compound & space group & theory & electrical resistivity at 300 K [uOhm cm] \\
\hline
MgRh2Sn & Fm-3m & DFT-r2SCAN & 7.2 \\
theta-CuGa2 & P4/mmm & DFT-PBEsol & 7.1 \\
hexagonal CaNi₃Zn₂ & P6/mmm, no. 191 & DFT-PBEsol & 10.8 \\
LuGaAl2 & P4/mmm & DFT-PBEsol & 9.4 \\